Relaxed structures from a DFT study of the aqueous cleavage of the Si-C bond of SiF3-CH2F (a cluster model of a low-k film, as made or after a plasma) by HF; 3 further explicit waters

They can include metastable forms and fragments. Learned potentials proposed many of the starting structures.

The reactants' complex (1 C, 5 F, 9 H, 3 O and 1 Si atoms, singlet), relaxed in B3LYP-D4 in a continuum of water:
19
pbc="F F F"
F 3.019 -1.195 0.391
Si 1.916 -0.068 0.112
F 2.821 1.219 -0.19
F 1.221 0.215 1.516
C 0.873 -0.48 -1.383
F 1.074 0.478 -2.4
F 0.494 -2.288 0.656
O -2.317 0.731 0.26
O -1.754 -1.669 1.257
O 0.009 2.118 -0.196
H -0.196 -0.498 -1.136
H 1.163 -1.462 -1.786
H -0.46 -2.03 0.928
H -2.788 0.659 -0.584
H -1.5 1.25 0.057
H -1.966 -0.761 0.889
H -1.853 -1.597 2.22
H 0.072 2.555 -1.06
H 0.172 2.822 0.45

The products' complex (1 C, 5 F, 9 H, 3 O and 1 Si atoms, singlet), relaxed in B3LYP-D4 in a continuum of water:
19
pbc="F F F"
F -2.259 0.457 -1.549
Si -1.492 -0.965 -1.329
F -2.956 -1.709 -0.952
F -1.325 -1.929 -2.635
C -0.488 2.098 1.278
F 0.507 1.611 2.17
F -0.02 -0.213 -1.709
O 2.601 -0.424 -0.955
O -0.85 -1.407 0.156
O 1.369 -0.781 1.218
H -0.098 1.999 0.257
H -0.672 3.149 1.535
H 1.776 -0.291 -1.467
H 3.096 0.407 -1.036
H 1.207 0.083 1.664
H -1.389 1.487 1.418
H -1.444 -1.914 0.732
H 1.978 -0.598 0.392
H 0.459 -1.061 0.814

An intermediate (1 C, 5 F, 9 H, 3 O and 1 Si atoms, singlet), relaxed in B3LYP-D4 in a continuum of water:
19
pbc="F F F"
F -0.2 0.272 3.467
Si 0.418 -0.072 1.995
F 1.311 1.126 1.3
F 1.823 -0.7 2.7
C 0.152 -1.743 1.155
F -1.046 -1.883 0.4
F -0.991 0.639 1.283
O -1.024 -1.013 -2.265
O 1.284 2.292 -1.284
O -1.074 1.316 -1.237
H 0.138 -2.541 1.913
H 0.989 -1.951 0.469
H -1.142 1.096 -0.266
H -1.063 -1.538 -1.442
H -1.816 -1.261 -2.769
H 1.575 1.957 -0.414
H 1.878 1.878 -1.931
H -0.131 1.723 -1.349
H -1.081 0.403 -1.725

The products' complex (1 C, 5 F, 9 H, 3 O and 1 Si atoms, singlet), relaxed in B3LYP-D4 in a continuum of water:
19
pbc="F F F"
F 1.486 -2.06 -1.577
Si 0.28 -1.048 -1.971
F -0.143 -0.971 -3.535
F -0.866 -2.214 -1.668
C 1.827 2.031 0.703
F 0.502 2.156 0.195
F 1.339 0.224 -2.147
O -2.363 -0.815 0.763
O -0.523 -0.093 -0.769
O -0.176 -0.613 2.671
H 2.504 2.492 -0.026
H 1.857 2.553 1.668
H 0.537 -0.379 2.058
H -2.746 -1.685 0.56
H -3.111 -0.195 0.794
H -0.159 0.776 -0.465
H -1.324 -0.414 -0.174
H 2.039 0.96 0.821
H -0.961 -0.704 2.099

An intermediate (1 C, 5 F, 9 H, 3 O and 1 Si atoms, singlet), relaxed in B3LYP-D4 in a continuum of water:
19
pbc="F F F"
F 1.12 -1.296 -0.156
Si 0.497 0.131 -0.773
F -1.095 -0.487 -0.856
F 0.087 0.699 0.839
C 2.179 1.071 -0.725
F 2.19 2.242 -1.571
F 0.703 -0.308 -2.397
O -2.114 -2.186 0.956
O -0.375 1.813 -1.405
O -0.878 -0.838 2.61
H 2.987 0.429 -1.106
H 2.458 1.429 0.276
H -1.484 -0.362 3.207
H -1.8 -1.698 0.159
H -1.77 -3.09 0.87
H -1.072 1.684 -2.072
H 0.286 2.415 -1.8
H -0.465 -0.162 1.979
H -1.454 -1.488 1.964
